Calculations on a dangling bond on a Ge atom bonded to three O, with H added, near the interface of GeO₂ on Ge(001) (3.6 Å into the amorphous GeO2 from interface 2) with r2SCAN (remark: one site in one model; shallow levels aren't counted; a lower structure may be missing) yield a single stable charge state over the full range of E_F in the Ge gap of 0.00 e.